DFT results

crystal; space group; system; functional; remark; result
L12 Pt3Sn; Pm-3m; (111) surface, 6.9 Å film; WC; -; computed band gap Eg 0.00 eV
Al3Ni2Pt; P4/mmm, tetragonal; -; HISS; -; average DOS within approximately ±0.4 eV of the Fermi level 0.281 states/eV per atom
Ta2PtSe6; C2/m, monoclinic; -; HISS; -; average DOS within approximately ±0.2 eV of the Fermi level 0.118 states/eV per atom
SrGeF; -; (11-20) slab, approximately 8 Å thick, indexed in the unit cell of the ordered structure; r²SCAN; -; CBM depth below vacuum 2.86 eV
Y2Mo2Ge2C; C2/m; (100) surface, 4.6 Å film; LDA; -; vacuum work function 3.87 eV
In3PtPrMg; Pmma, orthorhombic; -; MVS; -; "average DOS within approximately ±0.4 eV of the Fermi level 0.453 states/eV per atom; spin polarisation near the Fermi level 63.83 %; maximum site-projected spin moment 2.143 μ_B"
AuScBa (100); P4/nmm, tetragonal; 14.5 Å thin film; GGA-PBEsol; -; vacuum work function 2.61 eV
Bi4SeS2Te3; Pm, monoclinic; -; HSE06+D3(BJ); -; computed band gap Eg 0.62 eV
SrBaGeSe4; P21/m, monoclinic; lead substitutional on germanium, substituted fraction x = 1/4; r²SCAN; -; substitutional energy 1.14 eV
LiO2Cl; P42/ncm, tetragonal; 2D sheet, number of layers: 3; r²SCAN; -; ionization potential (IP) 4.94 eV
Au2Ca4Ge; R-3m, rhombohedral; -; r²SCAN; -; V/N 26.6 Å³ per atom
Ni3CoFe2 (010); Cmmm, orthorhombic; 20.9 Å thin film; r²SCAN; -; magnetization M 1.66 Bohr magnetons per atom
TiZrHf2N4 (11-20); P3m1, trigonal; 4.6 Å thin film; r²SCAN; -; surface formation energy 2.61 J m-2
Sn3PtSr3; P-1, triclinic; calcium substitutional on strontium (15-fold site), substituted fraction x = 1/12; GGA-PBEsol; -; substitutional energy 0.01 eV
ScZn2; P-62m; neutral Zn vacancy (next to 6 Sc and 3 Zn), 27-atom cell; GGA-PBEsol; -; average DOS within approximately ±0.4 eV of the Fermi level 0.628 states/eV per atom
Sr5Ge2Sb; Fmmm, orthorhombic; neutral strontium vacancy (9-fold site), 32-atom simulation cell; r2SCAN+SOC; -; average DOS within approximately ±0.4 eV of the Fermi level 0.307 states/eV per atom
ordered Ta2.5Nb2.5W; C2/m, monoclinic; -; r²SCAN; -; "lattice parameter a 9.842 angstrom; unit cell dimension b 4.624 angstrom; cell length c 9.822 angstrom"
BiAu2Y2 (100); P4/mbm, tetragonal; 7.9 Å thin film; GGA-PBEsol; -; vacuum work function 3.71 eV
Sr2BiF2; I4/mmm; neutral Bi interstitial, 25-atom cell, from the pure elements; GGA-PBEsol; -; E_f 2.30 eV
δ-Ni2Al3; -; chromium substitutional on aluminum (6-fold site), substituted fraction x = 1/18; r²SCAN; -; "average DOS within approximately ±0.4 eV of the Fermi level 0.341 states/eV per atom; spin polarisation near the Fermi level 15.68 %; total magnetic moment per cell 3.5 μ_B; maximum site-projected spin moment 3.162 μ_B"
Ag2AlGaSSe3; P1; -; LDA; -; electron effective mass 0.11 mₑ
Cu3Pt6W2Mo; Cmmm, orthorhombic; -; r2SCAN+SOC; doubtful: it includes the strain energy of another functional's geometry; formation enthalpy -0.26 eV per atom
Zn3Ru (100); I4/mmm, tetragonal; 9.3 Å thin film; GGA-PBEsol; -; computed band gap Eg 0.00 eV
In7Ir2Ca; I4/mmm, tetragonal; -; GGA-PBEsol; -; lowest Γ-point phonon frequency excluding acoustic modes (imaginary reported as negative) 46.24 1/cm